First-principles data

We ran HISS on Ti₅TaRu₆ (No. 71) (remark: doubtful: the average over energy may be far from the value at the Fermi level itself, and can even change the other way) and found that its DOS within ~0.4 eV of EF is 0.180 states/eV per atom.
When CuAg₃Mo₂Te₈ (No. 22) is calculated with r²SCANh, the calculated electronic band gap is 0.53 eV.
When the neutral Va_Mo defect in V₂MoCo (No. 225) (32 atoms per supercell) is calculated with DFT (PBEsol), the DOS within ~0.4 eV of EF is 1.148 states/eV per atom, the spin polarisation of the electronic states near the Fermi level is 16.48 %, the net magnetic moment of the simulation cell (spin only) is 5.58 Bohr magnetons and the largest single-site spin moment (m_max) is 0.742 Bohr magnetons.
We ran r2SCAN meta-GGA on the neutral Cu_Mn defect in Ti₄MnCu (No. 123) (24 atoms per supercell) and found that its mean outward NN displacement Δr around the defect is 0.064 angstrom and its maximum displacement of a host atom from its unrelaxed position is 0.064 angstrom.
We ran r²SCAN+rVV10 on the Co_Nb defect in delta′-NbN (1 out of 24) and found that its DOS within ~0.4 eV of EF is 0.210 states/eV per atom, its spin polarisation of the electronic states near the Fermi level is 0.19 %, its net magnetic moment of the simulation cell (spin only) is 2.736 Bohr magnetons and its largest single-site spin moment (m_max) is 2.223 Bohr magnetons.
When a nanosheet of TiSnPt₂Se₈ (No. 8) (1L) is calculated with r²SCAN+D3(BJ), the conduction band minimum below the vacuum level is 4.87 eV.
When Ta4IrC2 (P21/m) is calculated with HSE06 hybrid DFT, the DOS within ~0.4 eV of EF is 0.382 states/eV per atom.
When a Hg₂NbF₆(101̄0) slab (No. 162) (8.7-Å-thick slab) is calculated with DFT (PBEsol), the DOS within ~0.2 eV of EF is 0.181 states/eV per atom.
We ran rev-vdW-DF2 on WAl₁₂ (No. 204) and found that its DOS within ~0.4 eV of EF is 0.326 states/eV per atom.
When VW₂GeSi₅ (No. 42) is calculated with DFT (PBEsol), the DOS within ~0.2 eV of EF is 0.324 states/eV per atom.
When RbAgI₂ (No. 119) is calculated with DD-RSH-CAM, the calculated width of the largest electronic gap close to EF is 4.499 eV and the calculated electronic gap between occupied and empty levels is 4.499 eV.
We ran DFT (PBEsol) on Ag5Cu2 (C2/m) and found that its average volume per atom is 15.3 Å³/atom.
When K4CuAgSb2 (C2/m) is calculated with SOGGA, the average volume per atom is 32.0 Å³/atom.
We ran DFT (PBEsol) on CaAgAl6 (P4/mmm) and found that its DOS within ~0.4 eV of EF is 0.266 states/eV per atom.
When a Pb₂CdSeTe₂(110) slab (No. 12) (12.5-Å-thick slab) is calculated with TPSS (remark: doubtful: it includes the strain energy of another functional's geometry), the surface energy σ is 0.17 J/m2.
When the Se_P defect in Al₆PAsSb₄ (No. 1) (1 out of 4) is calculated with HSE06 hybrid DFT (remark: doubtful: the k-mesh, or the interpolation on it, may be too coarse), the calculated width of the largest electronic gap close to EF is 1.320 eV.
We ran r2SCAN meta-GGA on Ta substituting for Zr (8-fold site) in Zr4MnRh3 (P4/mmm) (1 in 16) and found that its substitutional energy is 1.17 eV.
We ran SOGGA on a (10-10) film of Ba5Ca (about 13 Å thick ({11-20} on the underlying hexagonal axes), with La for the outermost Ba) and found that its calculated electronic band gap is 0.00 eV.
When an AuInSb(110) slab (No. 216) (9.4-Å-thick slab) is calculated with DFT (PBEsol) (remark: doubtful), the DOS within ~0.2 eV of EF is 0.515 states/eV per atom.
When a Sc₅Ru₄In(110) slab (No. 123) (6.8-Å-thick slab) is calculated with DFT (PBEsol), the surface energy σ is 1.94 J/m2.
When the H_O defect (site 1 of 3) in Ruddlesden-Popper Sr₃Fe₂O₇ (1 out of 28) is calculated with r²SCAN+rVV10, the DOS within ~0.4 eV of EF is 0.110 states/eV per atom, the net magnetic moment of the simulation cell (spin only) is 32.5 Bohr magnetons and the largest single-site spin moment (m_max) is 3.489 Bohr magnetons.
When a Zr₄Al(001) slab (No. 87) (4.2-Å-thick slab) is calculated with DFT (PBEsol), the workfunction is 3.50 eV.
We ran PET-OMat-S (machine-learned potential) on Li2Ni13Au5 (C2/m) (middle pair) and found that its E(pair) − E(isolated defects) is 0.099 eV.
We ran r2SCAN meta-GGA on a SrMgPt₂Sn(100) slab (No. 119) (8.7-Å-thick slab) and found that its DOS within ~0.2 eV of EF is 0.474 states/eV per atom.